Simulation summary

With r2SCAN+rVV10, we obtain for a VN(001)/P4mm-BaTiO3(001)/VN(001) capacitor under short-circuit boundary conditions (17 cation planes thick, ending in TiO2, rock-salt VN strained to fit the film, abrupt single-domain model, at the interface that the polarization points toward) (remark: not checked against measurements) an areal density of contacts from the film's O to the electrode's V of 12.7 per nm², a shortest length of contacts from the film's O to the electrode's V of 2.03 Å, a mean length of contacts from the film's O to the electrode's V of 2.03 Å, an areal density of contacts from the film's Ti to the electrode's N of 6.4 per nm², a shortest length of contacts from the film's Ti to the electrode's N of 2.12 Å and a mean length of contacts from the film's Ti to the electrode's N of 2.12 Å.

Calculations on a C atom (in C3H9Si; bonded to 3 H and Si; one of 3 alike) of reacted SiMe3F (split into C3H9Si (on Si) and F (on Si)) on Si(100)-p(2×2) (clean, buckled dimers) (surface coverage 0.85 nm⁻²) with r2SCAN+rVV10 (remark: other products may be lower) yield a bond length C-H of 1.09 Å, a bond length C-Si of 1.87 Å and a height above the adsorbate-free surface's top heavy atom of 2.8 Å.

With r2SCAN+rVV10, we obtain for rearranged hydroxylated h-La2O3(0001) (OH-terminated) + 0.8 adsorbed HCl/nm² (1.20 nm^2 surface supercell) a highest occupied level of the slab's upper half (relative to vacuum) of -5.66 eV and a lowest unoccupied level of the slab's upper half (relative to vacuum) of -1.41 eV.

With r2SCAN meta-GGA, we obtain for Th segregated at the Σ9 (114)[1-10] symmetric tilt grain boundary in fcc Ir (one impurity atom per 1.25 nm²) (remark: only its sign was checked against measurements; the parted cell's thin grains changed as it relaxed) a Rice-Wang change in the work of separation per solute atom (negative if embrittling) (solute at its most stable site on either fracture surface) of -1.75 eV and a change in the work of separation per area (solute at its most stable site on either fracture surface) of -0.22 J/m².

With LC-ωPBE + transition-state theory with a kT/h prefactor, we obtain for an N dangling bond (backed by two Si) near the interface of Si3N4 on the polar faces of Al0.25Ga0.75N (3.3 Å into the amorphous Si3N4 from interface 2, the N face, (000-1), of Al0.25Ga0.75N against Si3N4, total charge 0, reaction: N• + H2 → N-H + H) (remark: one path at one site in one model; the released atom ends up bonded, not free; an end point may not be fully relaxed; more than one step, with one saddle converged; the reactants have a lower arrangement; not checked against measurements) a log10 of the zero-point-corrected forward rate per second (at 125 °C) of 6.8 and a log10 of the zero-point-corrected forward rate per second (at 400 °C) of 9.5.

With r2SCAN + transition-state theory with r2SCAN vibrations, we obtain for the homoepitaxial Rh adatom on fcc Rh(100) (unreconstructed) (remark: this method missed its lab check; may include the magnetism of the slab's underside; uses lower magnetic states in which it wasn't relaxed) a log10 of the defect's own diffusion coefficient in cm²/s at 300 °C of -10.8, a log10 of the surface mass-transport diffusivity δD in cm³/s at 100 °C of -32.2, a log10 of the surface mass-transport diffusivity δD in cm³/s at 300 °C of -24.4 and a log10 of the surface mass-transport diffusivity δD in cm³/s at 400 °C of -22.3.

Calculations on an isolated pair of neutral Li and N atoms (lowest electronic state found, relative to the separate atoms) with scalar-relativistic ωB97M-V (remark: not checked against measurements) yield an interaction energy (1.2 Å apart) of 1.860 eV, an interaction energy (1.3 Å apart) of 0.289 eV, an interaction energy (1.4 Å apart) of -0.668 eV and an interaction energy (1.5 Å apart) of -1.212 eV.

With r2SCAN meta-GGA, we obtain for the F_O-F_O associate in alpha-aluminium oxide (No. 167) (ground-state configuration in each charge state) (remark: not checked against measurements) a transition level above valence band (0/-2) of 6.94 eV, a pressure coefficient of the transition level's height above the valence band (0/-2) of 13 meV/GPa and a pressure coefficient of the transition level's depth below the conduction band (0/-2) of 36 meV/GPa.

Calculations on the aqueous cleavage of the Si-C bond of SiF-CH2 at a corner of the cage Si4(CH2)6, whose other corners bear H (a cluster model of SiC) by F⁻ (3 added explicit waters, c(etchant) = 1 mol/L, along the associative path) with ωB97M-V/C-PCM//B3LYP-D4 (remark: this method missed its lab check; the change with temperature is unreliable) yield a log10 of the Eyring rate per bond in s⁻¹ (80 °C, 1 mol/L of etchant) of -12.1.

With PBE0-D3(BJ)//ωB97X-D3(BJ), we obtain for the gas-phase reaction e + SnClBr2 → SnClBr + Br⁺ + 2e (remark: not checked against measurements) a thermochemical threshold energy at 0 K of 13.24 eV.

With r2SCAN+rVV10 on rescaled rev-vdW-DF2 geometries, we obtain for an interstitial nitrogen impurity just beneath the (110) face of tungsten (1.8 × 10¹⁴ N atoms/cm², most stable position down to a depth of 2.15 Å) (remark: the same calculation in rev-vdW-DF2 missed its lab check on pure metals) an absorption energy (N taken from gaseous NH3 minus 3/2 H2, negative if exothermic) of 1.57 eV and an energy relative to N on the surface of 2.68 eV.

With DFT-LDA, we obtain for polar o-ZrO2 with 3.12% of the cations replaced by Ba and 1.56% of the O sites left vacant as compensation (unstressed, one Zr31BaO63 special quasi-random structure, single-domain, long axis labelled 1, positive 3 along the polarization relative to the fluorite parent phase) (remark: not checked against measurements) an elastic constant C44 of 84 GPa, an elastic constant C55 of 86 GPa and an elastic constant C66 of 116 GPa.

With RPA@PBEsol//r2SCAN+rVV10, we obtain for enol-Hacac/Ru(0001) (clean surface) (molecular adsorption, coverage 0.99 nm⁻²) (remark: this method missed its lab check) an adsorption energy (negative if bound) of -1.43 eV.

With r2SCAN meta-GGA, we obtain for La_Mg in ordered Mg0.125Zn0.875Se (No. 216) (ordered phase of the alloy) a Bader charge of the La atom (defect charge +1) of 1.82 e.

With ωB97M-V//ωB97X-D3(BJ), we obtain for the S⁻ + OsS dissociation channel of isolated OsS2⁻ (remark: not checked against measurements; unsure, as CCSD(T) disagrees) a dissociation energy at 0 K of 5.53 eV.

With DFT (PBEsol), we obtain for Ta(110)-supported Pd6 cluster (not reacted with the substrate) (remark: the same calculation in r2SCAN+rVV10 missed its lab check) an energy of the heaped or upright form less the flat-lying form of 2.18 eV.